Task: estimate the DFT-r2SCAN result for Pd3Tl2Se2 (R-3m).
Answer: ρ 9.88 g/cm3, signed distance to the hull of all other phases (positive above) -18 meV per atom, cohesive energy 3.47 eV/atom and density of states at the Fermi energy 0.50 per eV per atom

Task: estimate the DFT-PBE result for Tl₃AsS₄ (I4̄3m).
Answer: ρ 5.69 g/cm3 and cohesive energy 2.92 eV/atom
When Tl3AsS4 (Pnma) is measured, the density is 6.2 g/cm³.

Q: What does r²SCAN+rVV10 give for Cs₃Rb₃Au₂(N₃)₄ (P2/m)?
A: The ρ is 4.40 g/cm3, the signed distance to the hull of all other phases (positive above) is 39 meV per atom and the cohesive energy is 3.73 eV/atom.

Q: What does DFT-PBE give for Sc₃PbO (Pm3̄m)?
A: The ρ is 6.58 g/cm3, the cohesive energy is 5.05 eV/atom and the density of states at the Fermi energy is 1.11 per eV per atom.

Q: What does DFT-r2SCAN give for TlThF5 (Cmcm)?
A: The ρ is 7.52 g/cm3, the signed distance to the hull of all other phases (positive above) is 63 meV per atom and the cohesive energy is 5.48 eV/atom.

Task: estimate the DFT-r2SCAN result for Mg₂NbN₃ (C2/c).
Answer: ρ 4.91 g/cm3, signed distance to the hull of all other phases (positive above) 32 meV per atom and cohesive energy 5.25 eV/atom

Task: estimate the DFT-r2SCAN result for LiBeN (P21/c).
Answer: ρ 2.02 g/cm3, signed distance to the hull of all other phases (positive above) 110 meV per atom and cohesive energy 4.28 eV/atom

Q: What does DFT-r2SCAN give for CaPtP (Pmc2₁)?
A: The ρ is 7.47 g/cm3, the signed distance to the hull of all other phases (positive above) is -113 meV per atom, the cohesive energy is 5.01 eV/atom and the density of states at the Fermi energy is 0.05 per eV per atom.

Q: What does DFT-r2SCAN give for hexagonal nickel selenide?
A: The ρ is 7.08 g/cm3 and the cohesive energy is 3.94 eV/atom.
Measurements on it find a density of 7.2 g/cm³ (hexagonal, 298 K). Measurements on NiSe (phase not stated) find a cohesive energy of 728 kJ/mol, or 3.77 eV per atom (heats of formation).

Q: What does DFT-r2SCAN give for LiCa₂Pt₂ (Immm)?
A: The ρ is 7.64 g/cm3, the cohesive energy is 4.31 eV/atom and the density of states at the Fermi energy is 0.31 per eV per atom.

Q: What does DFT-r2SCAN give for MnFe₂As₃ (P6₃/mmc)?
A: The ρ is 6.91 g/cm3, the cohesive energy is 3.69 eV/atom and the density of states at the Fermi energy is 0.435 per eV per atom.

Task: estimate the DFT-r2SCAN result for Li5CuO4 (C2/m).
Answer: ρ 2.87 g/cm3, signed distance to the hull of all other phases (positive above) 7 meV per atom and cohesive energy 4.04 eV/atom

Q: What does r²SCAN+U give for Mn₂SnO₆ (P4₂/mnm)?
A: The ρ is 5.88 g/cm3.

Q: What does DFT-PBE give for SbB₃O₆ (C2)?
A: The ρ is 1.01 g/cm3, the signed distance to the hull of all other phases (positive above) is 24 meV per atom and the cohesive energy is 6.13 eV/atom.

Task: estimate the DFT-r2SCAN result for ScPt₂Cu (Fm3̄m).
Answer: ρ 13.47 g/cm3, signed distance to the hull of all other phases (positive above) 137 meV per atom, cohesive energy 5.63 eV/atom and density of states at the Fermi energy 0.58 per eV per atom

Q: What does DFT-r2SCAN give for Al₂(CN₂)₃ (R3̄c)?
A: The ρ is 2.47 g/cm3, the signed distance to the hull of all other phases (positive above) is 70 meV per atom and the cohesive energy is 5.87 eV/atom.

Q: What does r²SCAN+rVV10 give for Ba₂SnOS₃ (P2₁/m)?
A: The ρ is 4.28 g/cm3, the signed distance to the hull of all other phases (positive above) is 144 meV per atom and the cohesive energy is 4.69 eV/atom.

Task: estimate the DFT-r2SCAN result for NaAlTiO4 (P21/m) (no spin).
Answer: ρ 3.32 g/cm3 and cohesive energy 5.96 eV/atom

Task: estimate the r²SCAN+rVV10 result for Nb2O2BrF5 (P1).
Answer: ρ 4.02 g/cm3, signed distance to the hull of all other phases (positive above) 81 meV per atom and cohesive energy 5.43 eV/atom

Q: What does DFT-r2SCAN give for BaPdP2 (Cmcm)?
A: The ρ is 4.45 g/cm3, the signed distance to the hull of all other phases (positive above) is 247 meV per atom, the cohesive energy is 3.95 eV/atom and the density of states at the Fermi energy is 0.49 per eV per atom.

Q: What does DFT-r2SCAN give for TiRe2Al (Fm-3m)?
A: The ρ is 12.76 g/cm3, the cohesive energy is 6.05 eV/atom and the density of states at the Fermi energy is 1.18 per eV per atom.

Q: What does DFT-r2SCAN give for alpha-ferrous sulfate?
A: The ρ is 3.65 g/cm3 and the cohesive energy is 4.63 eV/atom.
When FeSO4 (Cmcm) is measured, the density is 3.65 g/cm³ (α, CrVO4 type, powder, X-ray density).

Q: What does DFT-r2SCAN give for LuFeCo₅P₄ (Amm2)?
A: The ρ is 8.54 g/cm3, the cohesive energy is 4.87 eV/atom and the density of states at the Fermi energy is 0.34 per eV per atom.

Q: What does DFT-PBE give for TiBeC (P4/nmm)?
A: The ρ is 4.40 g/cm3, the signed distance to the hull of all other phases (positive above) is 196 meV per atom, the cohesive energy is 6.01 eV/atom and the density of states at the Fermi energy is 0.24 per eV per atom.